Simulation summary

crystal	space group	case	functional	vibrational quantum of O for the lower of two modes orthogonal to the reaction coordinate (rigid host) [meV]	higher O vibrational frequency ħω normal to the jump path in a rigid host lattice [meV]
TaN	P-6m2	O migration by the interstitial mechanism, at the highest saddle for diffusion along [001], O next to 3 N and 6 Ta	DFT-r2SCAN	94	94